Computed values

compound  space group  theory  result
NaRhCl4  C2/c  r2SCAN + spin-orbit coupling  valence spin splitting 0.00 meV; valence spin splitting coefficient α 0.00 eV Å; conduction spin splitting 0.00 meV; conduction spin splitting coefficient α 0.00 eV Å
SrRh2(P2O7)2  P-1  r2SCAN + spin-orbit coupling  valence spin splitting 0.00 meV; valence spin splitting coefficient α 0.00 eV Å; conduction spin splitting 0.00 meV; conduction spin splitting coefficient α 0.00 eV Å
C4H4O2  P-1  r2SCAN + spin-orbit coupling  valence spin splitting 0.00 meV; valence spin splitting coefficient α 0.00 eV Å; conduction spin splitting 0.00 meV; conduction spin splitting coefficient α 0.00 eV Å
rhombohedral ScF3  R-3c  r2SCAN + spin-orbit coupling  valence spin splitting 0.00 meV; valence spin splitting coefficient α 0.00 eV Å; conduction spin splitting 0.00 meV; conduction spin splitting coefficient α 0.00 eV Å
half-Heusler TaRuSb  -  r2SCAN + spin-orbit coupling  valence spin splitting 25 meV; valence spin splitting coefficient α 0.34 eV Å; conduction spin splitting 0.00 meV; conduction spin splitting coefficient α 0.06 eV Å
C6H16AuBF4N4  C2/c  r2SCAN + spin-orbit coupling  valence spin splitting 0.00 meV; valence spin splitting coefficient α 0.00 eV Å; conduction spin splitting 0.00 meV; conduction spin splitting coefficient α 0.00 eV Å
CsTlBeF4  P2_1/m  r2SCAN + spin-orbit coupling  valence spin splitting 0.00 meV; valence spin splitting coefficient α 0.00 eV Å; conduction spin splitting 0.00 meV; conduction spin splitting coefficient α 0.00 eV Å
CaBiInBr6  P-31c  r2SCAN + spin-orbit coupling  valence spin splitting 0.00 meV; valence spin splitting coefficient α 0.00 eV Å; conduction spin splitting 0.00 meV; conduction spin splitting coefficient α 0.00 eV Å
CuSe2Br  P21/c  r2SCAN + spin-orbit coupling  valence spin splitting 0.00 meV; valence spin splitting coefficient α 0.00 eV Å; conduction spin splitting 0.00 meV; conduction spin splitting coefficient α 0.00 eV Å
AgRhCl4  C2/m  r2SCAN + spin-orbit coupling  valence spin splitting 0.00 meV; valence spin splitting coefficient α 0.00 eV Å; conduction spin splitting 0.00 meV; conduction spin splitting coefficient α 0.00 eV Å
PbAl2GeO6  C2/c  r2SCAN + spin-orbit coupling  valence spin splitting 0.00 meV; valence spin splitting coefficient α 0.00 eV Å; conduction spin splitting 0.00 meV; conduction spin splitting coefficient α 0.00 eV Å
K2SnS6O21  P-3  r2SCAN + spin-orbit coupling  valence spin splitting 0.00 meV; valence spin splitting coefficient α 0.00 eV Å; conduction spin splitting 0.00 meV; conduction spin splitting coefficient α 0.00 eV Å
C8H4Cu2IN5  C2/c  r2SCAN + spin-orbit coupling  valence spin splitting 0.00 meV; valence spin splitting coefficient α 0.00 eV Å; conduction spin splitting 0.00 meV; conduction spin splitting coefficient α 0.00 eV Å
Tl2Mg(CO3)2  R-3  r2SCAN + spin-orbit coupling  valence spin splitting 0.00 meV; valence spin splitting coefficient α 0.00 eV Å; conduction spin splitting 0.00 meV; conduction spin splitting coefficient α 0.00 eV Å
Ba6Te5Se  C2/m  r2SCAN + spin-orbit coupling  valence spin splitting 0.00 meV; valence spin splitting coefficient α 0.00 eV Å; conduction spin splitting 0.00 meV; conduction spin splitting coefficient α 0.00 eV Å
C7H5BF2O3  P2_1/c  r2SCAN + spin-orbit coupling  valence spin splitting 0.00 meV; valence spin splitting coefficient α 0.00 eV Å; conduction spin splitting 0.00 meV; conduction spin splitting coefficient α 0.00 eV Å
BaAg2SiTe2Se2  Fmm2  r2SCAN + spin-orbit coupling  valence spin splitting 3 meV; valence spin splitting coefficient α 0.13 eV Å; conduction spin splitting 0.00 meV; conduction spin splitting coefficient α 0.08 eV Å
Ba2Cu2ThSe5  C2/m  r2SCAN + spin-orbit coupling  valence spin splitting 0.00 meV; valence spin splitting coefficient α 0.00 eV Å; conduction spin splitting 0.00 meV; conduction spin splitting coefficient α 0.00 eV Å
C12H8O4  P-1  r2SCAN + spin-orbit coupling  valence spin splitting 0.00 meV; valence spin splitting coefficient α 0.00 eV Å; conduction spin splitting 0.00 meV; conduction spin splitting coefficient α 0.00 eV Å
KCeAuSe3  Cmcm  r2SCAN + spin-orbit coupling  valence spin splitting 0.00 meV; valence spin splitting coefficient α 0.00 eV Å; conduction spin splitting 0.00 meV; conduction spin splitting coefficient α 0.00 eV Å
Li2MgH4  Pbam  r2SCAN + spin-orbit coupling  valence spin splitting 0.00 meV; valence spin splitting coefficient α 0.00 eV Å; conduction spin splitting 0.00 meV; conduction spin splitting coefficient α 0.00 eV Å
Na2CdF4  Pbam  r2SCAN + spin-orbit coupling  valence spin splitting 0.00 meV; valence spin splitting coefficient α 0.00 eV Å; conduction spin splitting 0.00 meV; conduction spin splitting coefficient α 0.00 eV Å
AsP  C2/m  r2SCAN + spin-orbit coupling  valence spin splitting 0.00 meV; valence spin splitting coefficient α 0.00 eV Å; conduction spin splitting 0.00 meV; conduction spin splitting coefficient α 0.00 eV Å
KAg2BiCl6  R3  r2SCAN + spin-orbit coupling  valence spin splitting 8 meV; valence spin splitting coefficient α 0.15 eV Å; conduction spin splitting 59 meV
Ba8SrB6N12  Pm-3m  r2SCAN + spin-orbit coupling  valence spin splitting 0.00 meV; valence spin splitting coefficient α 0.00 eV Å; conduction spin splitting 0.00 meV; conduction spin splitting coefficient α 0.00 eV Å
PdSnS3  C2/m  r2SCAN + spin-orbit coupling  valence spin splitting 0.00 meV; valence spin splitting coefficient α 0.00 eV Å; conduction spin splitting 0.00 meV; conduction spin splitting coefficient α 0.00 eV Å
C17H10Br2O4S  P-1  r2SCAN + spin-orbit coupling  valence spin splitting 0.00 meV; valence spin splitting coefficient α 0.00 eV Å; conduction spin splitting 0.00 meV; conduction spin splitting coefficient α 0.00 eV Å
CsZnScF6  Imma  r2SCAN + spin-orbit coupling  valence spin splitting 0.00 meV; valence spin splitting coefficient α 0.00 eV Å; conduction spin splitting 0.00 meV; conduction spin splitting coefficient α 0.00 eV Å
RuAl3  P4_2/mnm  r2SCAN + spin-orbit coupling  valence spin splitting 0.00 meV; valence spin splitting coefficient α 0.00 eV Å; conduction spin splitting 0.00 meV; conduction spin splitting coefficient α 0.00 eV Å
RbKTe  F-43m  r2SCAN + spin-orbit coupling  valence spin splitting 0.00 meV; conduction spin splitting 0.00 meV
RbTl2AsBr6  R-3  r2SCAN + spin-orbit coupling  valence spin splitting 0.00 meV; valence spin splitting coefficient α 0.00 eV Å; conduction spin splitting 0.00 meV; conduction spin splitting coefficient α 0.00 eV Å
Ca5Al2Sb6  Pbam  r2SCAN + spin-orbit coupling  valence spin splitting 0.00 meV; valence spin splitting coefficient α 0.00 eV Å; conduction spin splitting 0.00 meV; conduction spin splitting coefficient α 0.00 eV Å